RPBE predicts that Sn on Ni's site in MnP-type NiSi (space group Pnma) (remark: not checked against measurements) has a V_rel of 17.5 Å^3, a dE_f/dε for biaxial strain in the (001) plane, tension positive of -257 meV/% and a ∂E_form/∂ε for [100] uniaxial loading with free lateral relaxation, tensile strain positive of -25 meV/%.

RPBE ΔSCF on r2SCAN+rVV10 geometries gives a surface Ta atom (bonded to H and 5 N; 0.5 Å below the adsorbate-free surface's top heavy atom; one of 3 alike) beside reacted trisilylamine (split into SiH2 (on N and Ta), 3 × H (on Ta) and H4NSi2 (on N and Ta)) on bare cubic TaN(100), distorted (coverage 0.65 per nm²) (remark: its lab check passed, but had no case like this; the thin slab distorts; the surface is metastable, as it has a lower form; the slab is probably too thin, so it may be 0.4 eV off; its calibration, in a metal, may not carry over; other products may be lower) a binding energy of the Ta 4f7/2 photoemission line (zero at the Fermi level, calibrated using one measured line) of 23.50 eV.